Au4PtIr3La8 (R-3m, no. 166)
functional: r2SCAN meta-GGA
C_abs/V of a small sphere in water (400–700 nm): 20 μm²/μm³
C_abs/V of a small sphere in water (700–1350 nm): 4.7 μm²/μm³

Sn2InRh (Cmcm, no. 63)
functional: r2SCAN meta-GGA
C_abs/V of a small sphere in water (400–700 nm): 11 μm²/μm³
C_abs/V of a small sphere in water (700–1350 nm): 3.6 μm²/μm³

CaCo2Si2 (I4/mmm)
functional: r2SCAN meta-GGA
C_abs/V of a small sphere in water (400–700 nm): 18 μm²/μm³
C_abs/V of a small sphere in water (700–1350 nm): 7.7 μm²/μm³

Al4V2Sc (I4/mmm, no. 139)
functional: r2SCAN meta-GGA
C_abs/V of a small sphere in water (400–700 nm): 14 μm²/μm³
C_abs/V of a small sphere in water (700–1350 nm): 3.9 μm²/μm³

Mn2EuO5 (Pbam, no. 55)
functional: r2SCAN+U
C_abs/V of a small sphere in water (400–700 nm): 6.7 μm²/μm³
C_abs/V of a small sphere in water (700–1350 nm): 1.6 μm²/μm³

Bi3Sr (Immm, no. 71)
functional: r2SCAN+rVV10
C_abs/V of a small sphere in water (400–700 nm): 15 μm²/μm³
C_abs/V of a small sphere in water (700–1350 nm): 3.6 μm²/μm³

AlGa4Au3Sr2 (P-4m2, no. 115)
functional: r2SCAN meta-GGA
C_abs/V of a small sphere in water (400–700 nm): 22 μm²/μm³
C_abs/V of a small sphere in water (700–1350 nm): 6.0 μm²/μm³

MoAlB4 (Immm)
functional: r2SCAN meta-GGA
C_abs/V of a small sphere in water (400–700 nm): 13 μm²/μm³
C_abs/V of a small sphere in water (700–1350 nm): 9.0 μm²/μm³

In2Nb3TaC2 (P3m1, no. 156)
functional: r2SCAN meta-GGA
C_abs/V of a small sphere in water (400–700 nm): 10 μm²/μm³
C_abs/V of a small sphere in water (700–1350 nm): 6.1 μm²/μm³

Cu5AgZn2 (Amm2)
functional: r2SCAN meta-GGA
C_abs/V of a small sphere in water (400–700 nm): 25 μm²/μm³
C_abs/V of a small sphere in water (700–1350 nm): 1.5 μm²/μm³

Ba2MgAu3In4 (P-4m2)
functional: r2SCAN meta-GGA
C_abs/V of a small sphere in water (400–700 nm): 24 μm²/μm³
C_abs/V of a small sphere in water (700–1350 nm): 6.5 μm²/μm³

ScMgSe2 (R-3m, no. 166)
functional: r2SCAN meta-GGA
C_abs/V of a small sphere in water (400–700 nm): 5.7 μm²/μm³
C_abs/V of a small sphere in water (700–1350 nm): 19 μm²/μm³

PdSc2Ge (Fm-3m, no. 225)
functional: r2SCAN meta-GGA
C_abs/V of a small sphere in water (400–700 nm): 15 μm²/μm³
C_abs/V of a small sphere in water (700–1350 nm): 7.9 μm²/μm³

Zn4Ir (C2/c, no. 15)
functional: r2SCAN meta-GGA
C_abs/V of a small sphere in water (400–700 nm): 15 μm²/μm³
C_abs/V of a small sphere in water (700–1350 nm): 4.6 μm²/μm³

InPd3Ba4 (Pmm2, no. 25)
functional: r2SCAN meta-GGA
C_abs/V of a small sphere in water (400–700 nm): 22 μm²/μm³
C_abs/V of a small sphere in water (700–1350 nm): 8.4 μm²/μm³

LaMg4 (Immm)
functional: r2SCAN meta-GGA
C_abs/V of a small sphere in water (400–700 nm): 15 μm²/μm³
C_abs/V of a small sphere in water (700–1350 nm): 3.2 μm²/μm³

PtRhNiCr (Pmmm, no. 47)
functional: r2SCAN meta-GGA
C_abs/V of a small sphere in water (400–700 nm): 8.7 μm²/μm³
C_abs/V of a small sphere in water (700–1350 nm): 3.9 μm²/μm³

In2NiSc6 (P-62m, no. 189)
functional: r2SCAN meta-GGA
C_abs/V of a small sphere in water (400–700 nm): 19 μm²/μm³
C_abs/V of a small sphere in water (700–1350 nm): 6.3 μm²/μm³

AlRhRuY2 (Imm2, no. 44)
functional: r2SCAN meta-GGA
C_abs/V of a small sphere in water (400–700 nm): 14 μm²/μm³
C_abs/V of a small sphere in water (700–1350 nm): 5.6 μm²/μm³

Zn2PtMg (Pmmn, no. 59)
functional: r2SCAN meta-GGA
C_abs/V of a small sphere in water (400–700 nm): 23 μm²/μm³
C_abs/V of a small sphere in water (700–1350 nm): 3.3 μm²/μm³

In3Ca2 (Fdd2, no. 43)
functional: r2SCAN meta-GGA
C_abs/V of a small sphere in water (400–700 nm): 19 μm²/μm³
C_abs/V of a small sphere in water (700–1350 nm): 3.9 μm²/μm³

Bi3SnSb4 (Amm2, no. 38)
functional: r2SCAN+rVV10
C_abs/V of a small sphere in water (400–700 nm): 6.4 μm²/μm³
C_abs/V of a small sphere in water (700–1350 nm): 1.7 μm²/μm³

AlPdLa2 (P4/mmm, no. 123)
functional: r2SCAN meta-GGA
C_abs/V of a small sphere in water (400–700 nm): 18 μm²/μm³
C_abs/V of a small sphere in water (700–1350 nm): 4.8 μm²/μm³

W2Sc2C3 (C2/m, no. 12)
functional: r2SCAN meta-GGA
C_abs/V of a small sphere in water (400–700 nm): 16 μm²/μm³
C_abs/V of a small sphere in water (700–1350 nm): 6.0 μm²/μm³

Ga6Zn5 (C2/m, no. 12)
functional: r2SCAN meta-GGA
C_abs/V of a small sphere in water (400–700 nm): 5.6 μm²/μm³
C_abs/V of a small sphere in water (700–1350 nm): 2.1 μm²/μm³

Ca2Ag3Sn4 (Fmmm)
functional: r2SCAN meta-GGA
C_abs/V of a small sphere in water (400–700 nm): 17 μm²/μm³
C_abs/V of a small sphere in water (700–1350 nm): 3.5 μm²/μm³

Ca2Sn2Bi (P4/mbm)
functional: r2SCAN+rVV10
C_abs/V of a small sphere in water (400–700 nm): 13 μm²/μm³
C_abs/V of a small sphere in water (700–1350 nm): 7.6 μm²/μm³

Ga2RhY (Cmcm, no. 63)
functional: r2SCAN meta-GGA
C_abs/V of a small sphere in water (400–700 nm): 20 μm²/μm³
C_abs/V of a small sphere in water (700–1350 nm): 6.6 μm²/μm³

GaPt4Mg3 (I4/mmm, no. 139)
functional: r2SCAN meta-GGA
C_abs/V of a small sphere in water (400–700 nm): 18 μm²/μm³
C_abs/V of a small sphere in water (700–1350 nm): 5.5 μm²/μm³

Zr3N2 (P-3m1, no. 164)
functional: r2SCAN meta-GGA
C_abs/V of a small sphere in water (400–700 nm): 20 μm²/μm³
C_abs/V of a small sphere in water (700–1350 nm): 5.4 μm²/μm³

Ga2In5Mg (I4/mmm, no. 139)
functional: r2SCAN meta-GGA
C_abs/V of a small sphere in water (400–700 nm): 3.7 μm²/μm³
C_abs/V of a small sphere in water (700–1350 nm): 0.93 μm²/μm³

Sn4AgCu3Sr2 (P-4m2, no. 115)
functional: r2SCAN meta-GGA
C_abs/V of a small sphere in water (400–700 nm): 25 μm²/μm³
C_abs/V of a small sphere in water (700–1350 nm): 5.5 μm²/μm³